First-principles data

With r2SCAN+rVV10, we obtain for IrNi3Te8 in C2/m a spectral width of the hyperbolic regime of 0.00 eV and a mean interband ε″ (800–2500 nm) of 40.
With r2SCAN, we obtain for Ni4YB2 in P42/mnm a spectral width of the hyperbolic regime of 0.00 eV and a mean interband ε″ (800–2500 nm) of 44.
With r2SCAN, we obtain for YSc3Zn8 in P3m1 a spectral width of the hyperbolic regime of 0.00 eV and a mean interband ε″ (800–2500 nm) of 44.
With r2SCAN, we obtain for Ni2YGe in R-3m a spectral width of the hyperbolic regime of 0.00 eV and a mean interband ε″ (800–2500 nm) of 20.
Calculations on BaCaAu2Zn2 in P-3m1 with r2SCAN yield a spectral width of the hyperbolic regime of 0.00 eV and a mean interband ε″ (800–2500 nm) of 28.
With r2SCAN, we obtain for Ga2Ag9La3 in Immm a spectral width of the hyperbolic regime of 0.00 eV and a mean interband ε″ (800–2500 nm) of 50.
Calculations on Zn6AuIr5 in Immm with r2SCAN yield a spectral width of the hyperbolic regime of 0.00 eV and a mean interband ε″ (800–2500 nm) of 27.
With r2SCAN, we obtain for RuNbTa14 in Cmmm a spectral width of the hyperbolic regime of 0.00 eV and a mean interband ε″ (800–2500 nm) of 33.
Calculations on Y3Ni6Zn5 in Immm with r2SCAN yield a spectral width of the hyperbolic regime of 0.00 eV and a mean interband ε″ (800–2500 nm) of 43.
With r2SCAN, we obtain for Zn2AuNi in P4/mmm a spectral width of the hyperbolic regime of 0.00 eV and a mean interband ε″ (800–2500 nm) of 14.
Calculations on GaBiAsO6 in P-31c with r2SCAN yield a spectral width of the hyperbolic regime of 0.00 eV and a mean interband ε″ (800–2500 nm) of 0.95.
With r2SCAN, we obtain for Ag4YCa3 in P4/mmm a spectral width of the hyperbolic regime of 0.00 eV and a mean interband ε″ (800–2500 nm) of 15.
Calculations on CuLa6Se5 in C2/m with r2SCAN+rVV10 yield a spectral width of the hyperbolic regime of 0.00 eV and a mean interband ε″ (800–2500 nm) of 31.
Calculations on Nb2NiRh2 in C2/m with r2SCAN yield a spectral width of the hyperbolic regime of 0.00 eV and a mean interband ε″ (800–2500 nm) of 59.
Calculations on RhNi2Ge in P4/mmm with r2SCAN yield a spectral width of the hyperbolic regime of 0.00 eV and a mean interband ε″ (800–2500 nm) of 50.
Calculations on Fe4Ge in I4/m with r2SCAN yield a spectral width of the hyperbolic regime of 0.00 eV and a mean interband ε″ (800–2500 nm) of 32.
Calculations on Zn5AgCu4 in P4/mmm with r2SCAN yield a spectral width of the hyperbolic regime of 0.00 eV and a mean interband ε″ (800–2500 nm) of 10.
Calculations on BiPd2Ti in P4/mmm with r2SCAN yield a spectral width of the hyperbolic regime of 0.00 eV and a mean interband ε″ (800–2500 nm) of 24.
With r2SCAN, we obtain for Sn2Al2SrBa2 in Immm a spectral width of the hyperbolic regime of 0.21 eV and a mean interband ε″ (800–2500 nm) of 9.9.
With r2SCAN, we obtain for Al7PdCa2 in P-4m2 a spectral width of the hyperbolic regime of 0.00 eV and a mean interband ε″ (800–2500 nm) of 31.
With r2SCAN, we obtain for ZnNi2Y6 in Immm a spectral width of the hyperbolic regime of 0.00 eV and a mean interband ε″ (800–2500 nm) of 39.
With r2SCAN, we obtain for Al5CoMn in P4/mmm a spectral width of the hyperbolic regime of 0.00 eV and a mean interband ε″ (800–2500 nm) of 24.
Calculations on AlIr2Mg3Y3 in P-62m with r2SCAN yield a spectral width of the hyperbolic regime of 0.00 eV and a mean interband ε″ (800–2500 nm) of 40.
With r2SCAN, we obtain for Ga2Pd2Y in I4/mmm a spectral width of the hyperbolic regime of 0.00 eV and a mean interband ε″ (800–2500 nm) of 33.
With r2SCAN, we obtain for Zn2Sr3Ba2 in Cmmm a spectral width of the hyperbolic regime of 0.00 eV and a mean interband ε″ (800–2500 nm) of 25.
Calculations on Al2Zn3Ba2 in C2/m with r2SCAN yield a spectral width of the hyperbolic regime of 0.00 eV and a mean interband ε″ (800–2500 nm) of 37.
Calculations on Ta2Nb3Mo in Cmmm with r2SCAN yield a spectral width of the hyperbolic regime of 0.00 eV and a mean interband ε″ (800–2500 nm) of 24.
Calculations on Zn4PtRh3 in R-3m with r2SCAN yield a spectral width of the hyperbolic regime of 0.00 eV and a mean interband ε″ (800–2500 nm) of 15.
Calculations on PdRhCaP2 in I-4m2 with r2SCAN yield a spectral width of the hyperbolic regime of 0.00 eV and a mean interband ε″ (800–2500 nm) of 22.
With r2SCAN, we obtain for Hf4Ir3Zn in I4/mmm a spectral width of the hyperbolic regime of 0.00 eV and a mean interband ε″ (800–2500 nm) of 33.
With r2SCAN, we obtain for InPt4La2Ge3 in P-4m2 a spectral width of the hyperbolic regime of 0.00 eV and a mean interband ε″ (800–2500 nm) of 33.
With r2SCAN, we obtain for CaPt2Ga2 in P4/nmm a spectral width of the hyperbolic regime of 0.00 eV and a mean interband ε″ (800–2500 nm) of 50.